{"formula": "Cd₃S₂Se", "sg": "R3m", "xc": "PET-OMat-S (machine-learned potential)", "elastic constant C44 [GPa]": 14.90, "Poisson's ratio (Hill average)": 0.349, "longitudinal speed of sound in a polycrystal [km/s]": 3.864, "transverse speed of sound in a polycrystal [km/s]": 1.859, "elastic Debye temperature [K]": 206.5}
{"formula": "Pd₂Pt₆Ga", "sg": "Imm2", "xc": "r2SCAN", "density of states within about 0.2 eV of the Fermi level [states/eV per atom]": 0.964}
{"formula": "Pd₈Ag", "sg": "I4/mmm", "xc": "PBEsol", "remark": "without LO-TO splitting", "highest zone-center phonon frequency [cm⁻¹]": 198}
{"formula": "NbC", "sg": "F-43m", "xc": "PET-MAD-S 1.6 (machine-learned potential)", "elastic Debye temperature [K]": 456.2, "measured": "NbC (NaCl type, Fm-3m): Debye temperature 637 K (298 K, diffraction, X-ray Debye-Waller factors)"}